Calculated properties

niobium tungsten molybdenum telluride NbWMo<sub>2</sub>Te<sub>8</sub> (space group P-6m2), Bi<sub>Te</sub> defect (site 1 of 4), 1 in 32 by optB86b-vdW (remark: doubtful: the cells may differ in a second way, such as a distortion that only some of them made, so their differences needn't come from the stated change) -> D(E) averaged from about 0.4 eV below to about 0.4 eV above E<sub>F</sub> 0.390 states/eV per atom
Sr6NiPt (space group P312) by vdW-DF3-opt1 (remark: doubtful: the average over energy may be far from the value at the Fermi level itself, and can even change the other way) -> D(E) averaged from about 0.4 eV below to about 0.4 eV above E<sub>F</sub> 0.631 states/eV per atom
Sc-Hf-Pt compound ScHfPt (space group Pnma) by DFT-r2SCAN -> D(E) averaged from about 0.4 eV below to about 0.4 eV above E<sub>F</sub> 0.630 states/eV per atom
Ti<sub>5</sub>NbCN<sub>5</sub> (space group P3m1) by GAM -> D(E) averaged from about 0.4 eV below to about 0.4 eV above E<sub>F</sub> 0.403 states/eV per atom
Ti-Nb-W-Al compound TiNbWAl<sub>5</sub> (space group P4/mmm), Zn<sub>Al</sub> defect (next to 6 Al, 2 Nb, 2 Ti and 2 W), 1 in 20 by r2SCAN+SOC -> D(E) averaged from about 0.4 eV below to about 0.4 eV above E<sub>F</sub> 0.472 states/eV per atom
molybdenum chromium carbide Mo<sub>5</sub>CrC<sub>6</sub> (space group Imm2), S<sub>C</sub> defect (next to 1 Cr and 5 Mo), 1 in 12 by DFT-r2SCAN -> D(E) averaged from about 0.4 eV below to about 0.4 eV above E<sub>F</sub> 0.241 states/eV per atom
zirconium niobium molybdenum sulfide ZrNb<sub>2</sub>MoS<sub>8</sub> (space group P3m1) by DFT-HSE06 -> D(E) averaged from about 0.4 eV below to about 0.4 eV above E<sub>F</sub> 0.196 states/eV per atom, degree of spin polarisation around E<sub>F</sub> -47.89 %, highest spin magnetic moment among all atomic sites 0.618 μ_B
α-Bi, K<sub>Bi</sub> defect, 1 in 32 by DFT-r2SCAN -> D(E) averaged from about 0.4 eV below to about 0.4 eV above E<sub>F</sub> 0.281 states/eV per atom